Computed values

With PBEsol, we obtain for GaN: GaN with 1 O and 3 H added, and 1 Ga and 1 N removed, in charge state +1, structure 2429c8 an E − E_start of 0.64 eV. With DFT-r2SCAN, we obtain for NbMoAs₂S₄ (space group P2/m) a mean atomic volume of 20.7 Å3/atom.